First-principles data

| compound | space group | case | method | remark | result | measured |
|---|---|---|---|---|---|---|
| Zn2GeSiN4 | Pm | neutral Si-on-Ge antisite, 32-atom cell, from the pure elements | DFT (r2SCAN) | - | formation energy -2.32 eV | - |
| ScBr3 | R-3 | sheet, 2 layers | HSE12 | - | computed band gap 4.74 eV | bulk ScBr3 (R-3): optical gap = 3.5 eV (p to d band edge, approximate, optical absorption) |
| Y3Rh9Sn3Si2 | P-62m | - | DFT (r2SCAN) | - | density of states within about 0.4 eV of the Fermi level 0.270 states/eV per atom | - |
| ZrPdAs | P63/mmc | Pd_Zr⁰ (site 2 of 2), 36-atom supercell, referenced to the pure elements | DFT (r2SCAN) | doubtful | formation energy 2.40 eV | - |
| TaFeCo4 | F-43m | - | HISS | - | density of states within about 0.4 eV of the Fermi level 0.312 states/eV per atom; spin polarisation near the Fermi level -2.77 %; largest spin moment on one atom 3.338 μB | - |
| Sc3InC | R-3m | P substituting for C, 1 in 7 | WC | doubtful: it includes the strain energy of another functional's geometry | substitution energy -0.40 eV | - |
| CsRbCd2Sb2 | P-3m1 | Bi_Sb, 1/8 substitution | DFT (r2SCAN) | - | lattice constant a 4.877 Å; lattice constant c 11.49 Å; mean distance from the doped site to its 3 nearest neighbours 2.866 Å; change in volume per atom 0.723 % | - |
| Ca7CuPt2O12 | C2 | Ir substituting for Pt, 1 in 4 | r2SCAN+D3(BJ)-ATM | - | net spin moment of the cell 3 μB; largest spin moment on one atom 0.624 μB | - |
| Sb2InSe4Cl | P-1 | - | DFT (r2SCAN) | - | hole mass (harmonic mean over directions) 0.847 m_e | - |
| BiSb3Se8 | P1 | - | r2SCAN+D3(BJ) | - | formation energy -0.25 eV/atom | - |
| rock-salt ScS | Fm-3m | Sn substituting for Sc, 1 in 16 | r2SCAN+SOC | - | substitution energy 4.72 eV | - |
| Ba2ZnSi3 | Fmmm | neutral Si vacancy (site 2 of 2), 24-atom cell, from the pure elements | OFR2 | doubtful: it includes the strain energy of another functional's geometry | formation energy 1.94 eV | - |